| Compound | Space group | Case | Functional | Ionization energy [eV] |
|---|---|---|---|---|
| Rb2 Sn1 Te4 Zn2(010) slab | No. 12 | 4.4 Å thin film | hybrid DFT (HSE06) | 4.74 |